Task: estimate the PBEsol result for Cu₂HfP₂ (P3̄m1).
Answer: density of states N(E) averaged over approximately EF ± 0.2 eV 0.131 states/eV per atom

Q: What does MS1 give for a (110)-oriented film of PtAuGa₂ (≈9-Å-thick layer, indices in the ordered crystal's lattice basis)?
A: The density of states N(E) averaged over approximately EF ± 0.2 eV is 0.314 states/eV per atom.

Task: estimate the HSE03 result for a (0001)-oriented surface of Fe₃As (P6₃/mmc) (10.5-Å-thick slab).
Answer: density of states N(E) averaged over approximately EF ± 0.2 eV 0.320 states/eV per atom, degree of spin polarisation around EF -44.09 % and maximum local spin moment 3.248 Bohr magnetons

Task: estimate the SOGGA result for a (112̄0)-oriented surface of PdCu₂Sn₂ (P6̄m2) (8.8-Å-thick slab) (remark: doubtful).
Answer: density of states N(E) averaged over approximately EF ± 0.2 eV 0.492 states/eV per atom

Task: estimate the r²SCAN result for a (110)-oriented film of Zr₄NbPd₃ (≈7 Å thick, Pd → Ni substitution at the outermost Pd sites).
Answer: density of states N(E) averaged over approximately EF ± 0.2 eV 1.360 states/eV per atom

Task: estimate the HSE06 result for a (111)-oriented surface of Sc₂Ir₆B (Fm3̄m) (4.6-Å-thick slab).
Answer: density of states N(E) averaged over approximately EF ± 0.2 eV 0.589 states/eV per atom

Q: What does rev-vdW-DF2 give for a (101̄1)-oriented surface of La₄ZnAl₂ (R3̄m) (8.9-Å-thick slab)?
A: The density of states N(E) averaged over approximately EF ± 0.2 eV is 0.943 states/eV per atom.

Task: estimate the r²SCAN result for a (10-10) film of Be2Re (about 11 Å thick, with Ga for the outermost Be).
Answer: density of states N(E) averaged over approximately EF ± 0.2 eV 0.395 states/eV per atom

Q: What does GAM give for a (010) film of Y2CuTe (about 11 Å thick (on the ordered crystal's own axes), with S for the outermost Te)?
A: The density of states N(E) averaged over approximately EF ± 0.2 eV is 1.000 states/eV per atom.

Q: What does PBEsol give for Y3AgZn2 (P4/mmm)?
A: The density of states N(E) averaged over approximately EF ± 0.2 eV is 0.948 states/eV per atom.

Q: What does PBEsol give for a (0001)-oriented surface of Mn₂Fe₂Co (R3̄m) (9.9-Å-thick slab)?
A: The density of states N(E) averaged over approximately EF ± 0.2 eV is 1.350 states/eV per atom.

Task: estimate the PBEsol result for a (010)-oriented surface of Au₄Sn₂Bi₃ (C2/m) (8.4-Å-thick slab).
Answer: density of states N(E) averaged over approximately EF ± 0.2 eV 0.455 states/eV per atom

Q: What does AM05 give for TiVMo₂N₄ (P3m1)?
A: The density of states N(E) averaged over approximately EF ± 0.2 eV is 0.518 states/eV per atom.

Task: estimate the LDA result for a (101̄0)-oriented surface of SrCaF₂ (R3̄m) (11.8-Å-thick slab).
Answer: density of states N(E) averaged over approximately EF ± 0.2 eV 0.295 states/eV per atom

Task: estimate the HSEsol result for a (010)-oriented surface of Fe₂Hf₃Si₄ (C2/m) (5.8-Å-thick slab).
Answer: density of states N(E) averaged over approximately EF ± 0.2 eV 0.281 states/eV per atom, degree of spin polarisation around EF -4.63 % and maximum local spin moment 2.982 Bohr magnetons

Q: What does v2-sregTM give for a (101̄0)-oriented surface of CoAl₅ (P3̄m1) (9.7-Å-thick slab)?
A: The density of states N(E) averaged over approximately EF ± 0.2 eV is 0.535 states/eV per atom, the degree of spin polarisation around EF is -21.19 % and the maximum local spin moment is 1.261 Bohr magnetons.

Task: estimate the MGGAC result for a (010)-oriented surface of AuAl (Pnma) (8.8-Å-thick slab) (remark: doubtful).
Answer: density of states N(E) averaged over approximately EF ± 0.2 eV 0.251 states/eV per atom

Q: What does HSE06 give for a (100)-oriented surface of FePd₃Cu (Cmcm) (3.9-Å-thick slab) (remark: doubtful: the cells may be in different spin or electronic states, so their differences needn't come from the stated change)?
A: The density of states N(E) averaged over approximately EF ± 0.2 eV is 0.292 states/eV per atom, the degree of spin polarisation around EF is -1.14 % and the maximum local spin moment is 3.764 Bohr magnetons.

Task: estimate the HSE06 result for a (110)-oriented surface of Nb₂W₂Mo (Fmm2) (6.5-Å-thick slab).
Answer: density of states N(E) averaged over approximately EF ± 0.2 eV 0.742 states/eV per atom

Task: estimate the PBEsol result for La₃Sb₂S (P3̄m1).
Answer: density of states N(E) averaged over approximately EF ± 0.2 eV 0.370 states/eV per atom

Q: What does PBEsol give for V₃WAl₂C₂ (P3m1)?
A: The density of states N(E) averaged over approximately EF ± 0.2 eV is 0.535 states/eV per atom, the G_VRH is 139.3 GPa, the Young's modulus E in the Hill approximation is 336.7 GPa, the C11 is 365.6 GPa, the C12 is 77.93 GPa and the C13 is 127.5 GPa.

Q: What does SG4 give for the (100) surface of PdAu2Al6 (Immm) (4.2 Å film)?
A: The density of states N(E) averaged over approximately EF ± 0.2 eV is 0.573 states/eV per atom.

Q: What does LDA give for Sc₅Cu₄Al (P4/mmm)?
A: The density of states N(E) averaged over approximately EF ± 0.2 eV is 0.714 states/eV per atom.

Task: estimate the PBEsol result for the (110) surface of Ta4WMo5 (P4/mmm) (9.0 Å film) (remark: doubtful).
Answer: density of states N(E) averaged over approximately EF ± 0.2 eV 0.716 states/eV per atom